{"formula": "monoclinic Sc4Ag2MgCu", "sg": "C2/m, no. 12", "case": "periodic 2/2 multilayer", "xc": "r²SCAN", "average distance between Mg and its 14 nearest neighbours [Å]": 3.156, "average distance between Cu and its 14 nearest neighbours [Å]": 3.123}